Computed values

Compound  Case  Functional  Remark  Result
one Cl atom on free-standing graphene with a divacancy  where it lands  r2SCAN+rVV10  -  distance from the sheet's mid-plane 2.08 Å; Bader charge of Cl -0.26 e; magnetic moment in the PAW sphere of Cl 0.00 μB; shortest distance from the guest Cl to the sheet's C 1.88 Å; largest displacement of an atom of the sheet 0.39 Å
single Cs atom on unsupported 1H-phase WSe₂ monolayer with a pore left by removing one W and its full shell of six Se  where it lands  r2SCAN+rVV10  this method missed its lab check  distance from the sheet's mid-plane 2.93 Å
one Ca atom on free-standing monolayer 1T-TiS2 with two S vacancies, one in each face and as close as they can be  where it lands  r2SCAN+rVV10  this method missed its lab check  distance from the sheet's mid-plane 2.29 Å
single Ga atom on unsupported 1H-phase MoSe₂ monolayer with a pore left by removing one Mo and its full shell of six Se  where it lands  r2SCAN+rVV10  this method missed its lab check  distance from the sheet's mid-plane 0.00 Å
single Ga atom on freestanding 1H-WS₂ monolayer with two adjacent S column vacancies (four S atoms missing)  where it lands  r2SCAN+rVV10  this method missed its lab check  distance from the sheet's mid-plane 2.67 Å
lone gallium atom on a free-standing one-layer 1T-HfS₂ membrane with two S vacancies, one in each face and as near each other as possible  at its deepest site  r2SCAN+rVV10  -  distance from the sheet's mid-plane 2.67 Å; Bader charge of Ga 0.26 e; shortest Ga-S distance 2.60 Å; shortest Ga-Hf distance 3.29 Å
one Y atom on free-standing monolayer 1H-MoSe2 with a vacancy of one Mo and all its six Se neighbours  where it lands  r2SCAN+rVV10  this method missed its lab check  distance from the sheet's mid-plane 1.01 Å
one Si atom on free-standing graphene with a divacancy whose 4 rim atoms are replaced by N  where it lands  r2SCAN+rVV10  -  distance from the sheet's mid-plane 0.46 Å; Bader charge of Si 2.26 e; magnetic moment in the PAW sphere of Si 0.22 μB; shortest distance from the guest Si to the sheet's N 1.89 Å; largest displacement of an atom of the sheet 0.24 Å
one Hf adatom on free-standing monolayer 1H-MoS₂ with one Mo replaced by Re  at the transition state for passing through  r2SCAN+rVV10  -  distance from the sheet's mid-plane 0.81 Å; Bader charge of Hf 1.84 e; Hirshfeld moment of Hf 0.05 μB; net spin moment 1 μB; shortest Hf-S distance 2.32 Å; shortest Hf-Re distance 2.54 Å
one Sn adatom on free-standing monolayer 1H-MoS₂ with one Mo replaced by Re  at the transition state for passing through  r2SCAN+rVV10  -  distance from the sheet's mid-plane 0.41 Å; Bader charge of Sn 1.02 e; Hirshfeld moment of Sn 0.04 μB; net spin moment 1 μB; shortest Sn-S distance 2.31 Å; shortest Sn-Re distance 2.48 Å
lone rhenium atom on a free-standing one-layer 1T-ZrS₂ membrane with two S vacancies, one in each face and as near each other as possible  where it lands  r2SCAN+rVV10  this method missed its lab check  distance from the sheet's mid-plane 1.57 Å
one P atom on a suspended h-BN monolayer with a N-centred tetravacancy (the N and its three nearest neighbours removed)  where it lands  r2SCAN+rVV10  bonds of the sheet break open  distance from the sheet's mid-plane 0.04 Å; Bader charge of P 1.97 e; magnetic moment in the PAW sphere of P 0.01 μB; shortest distance from the guest P to the sheet's N 1.61 Å; largest displacement of an atom of the sheet 0.52 Å; net spin moment 1 μB
one Hf atom on free-standing monolayer 1T-TiS2 with two S vacancies, one in each face and as close as they can be  where it lands  r2SCAN+rVV10  this method missed its lab check  distance from the sheet's mid-plane 2.10 Å